Computed values

r²SCAN predicts that interstitial hydrogen in amorphous indium magnesium oxide (In:Mg = 5:1) (sample #1, 145 atoms) (remark: a learned potential made the glass; not checked against measurements) has a mean energy over all O sites relative to the most stable form found, charge +1 of 0.92 eV and a std. dev. of E over all O sites, charge state +1 of 0.37 eV.